Computed values

## a-Ga-Zn-O (cation ratio Ga:Zn = 1:1), Zn atom (neighbours O at 1.94, 1.96, 1.96 and 1.96 Å; nearest metal Ga at 3.11 Å; 3.59 Å from the defect) at an O vacancy (charge +2; the missing O was bonded to 2 Ga and 1 Zn; nearest metals Ga at 2.0 Å, Ga at 2.1 Å, Zn at 2.1 Å, Ga at 2.2 Å and Ga at 3.2 Å)
r2SCAN ΔSCF results
remark: not checked against measurements; a learned potential made the glass; includes a lasting rearrangement of the glass; without the cell's charged background, about 0.2 eV higher per unit of positive charge
Zn 2p core-level binding energy shift relative to the Zn average in the defect-free film: -0.59 eV